Compound & Case & Functional & Remark & Result \\
\hline
bare β-Si3N4(0001) & surface Si atom (bonded to 3 N, and to N of the adsorbate; 0.2 Å below the adsorbate-free surface's top heavy atom; one of 2 alike) beside reacted SiH(NMe2)3 (split into C6H18N3Si (on N and Si) and H (on N)), coverage 0.67 per nm² & PBEsol ΔSCF on r²SCAN+rVV10 geometries & its lab check passed, but had no case like this; the surface is metastable, as it has a lower form; other products may be lower & Si 2p3/2 binding energy (referenced to the vacuum level of the adsorbate-free surface, calibrated to one measured line) 107.42 eV; Si 2p3/2 binding energy shift relative to the substrate peak 0.70 eV \\
H/Si(100)-(2×1) (1 ML, one H per dimer atom) & surface Si atom (bonded to 3 Si, and to Co of the adsorbate; level with the adsorbate-free surface's top heavy atom) beside the adsorbed product of the step Si-H* + CoCp(CO)2 → Si-Co(CO)2* + CpH, coverage 0.85 per nm² & HSE06 ΔSCF on r²SCAN+rVV10 geometries & its lab check passed, but had no case like this; the product may have lower forms & Si 2p3/2 binding energy (referenced to the vacuum level of the adsorbate-free surface, calibrated to one measured line) 104.10 eV; Si 2p3/2 binding energy shift relative to the substrate peak 0.19 eV \\
Si$_{0.5}$Ge$_{0.5}$(100)-(2×1) slab whose dimer atoms each carry one H & surface Si atom (bonded to H, 2 Si and Ge, and to B of the adsorbate; 0.2 Å below the adsorbate-free surface's top heavy atom) beside intact adsorbed BH3, coverage 0.82 per nm² & HSE06 ΔSCF on r²SCAN+rVV10 geometries & its lab check passed, but had no case like this; one random arrangement of the alloy & Si 2p3/2 binding energy (referenced to the vacuum level of the adsorbate-free surface, calibrated to one measured line) 104.93 eV; Si 2p3/2 binding energy shift relative to the substrate peak 0.93 eV \\
a-SiO$_2$ with 2.1 OSiMe3/nm² and 2.1 OH/nm² & surface Si atom (bonded to O and 2 C, and to Cl of the adsorbate; 1.1 Å below the adsorbate-free surface's top heavy atom) beside reacted BCl3 (split into CH3BCl2 (with CH3 from the slab, with no bond to the surface) and Cl (on Si)), coverage 0.69 per nm² & r²SCAN ΔSCF on r²SCAN+rVV10 geometries & its lab check passed, but had no case like this; one small patch, and a learned potential made the glass; the surface is metastable, as it has a lower form; other products may be lower & Si 2p3/2 binding energy (referenced to the vacuum level of the adsorbate-free surface, calibrated to one measured line) 106.81 eV; Si 2p3/2 binding energy shift relative to the substrate peak -1.57 eV; ΔBE_initial(Si 2p3/2) vs. substrate peak -1.24 eV; final-state component of the Si 2p3/2 CLS (referenced to the substrate line) -0.33 eV \\
pristine GaN (10$\bar{1}$0) facet & Si atom (in H4Si2; bonded to 2 H and Si, and to N of the surface; one of 2 alike) of reacted Si2H6 (split into H4Si2 (on N) and 2 × H (on Ga)), coverage 1.01 per nm² & r²SCAN ΔSCF on r²SCAN+rVV10 geometries & its lab check passed, but had no case like this; other products may be lower & Si 2p3/2 binding energy (referenced to the vacuum level of the adsorbate-free surface, calibrated to one measured line) 106.04 eV \\